In the lab, SnTe (Fm-3m) shows a cohesive energy of 568 kJ/mol (heats of formation). In the lab, SnTe (cubic, Fm-3m) shows a density of 6.45 g/cm³. Within r2SCAN+rVV10, SnTe [Pnma] is found to have a calculated density of 6.31 g/cm³, an energy above the convex hull of competing phases of 14 meV/atom and an E_coh per atom of 3.22 eV/atom.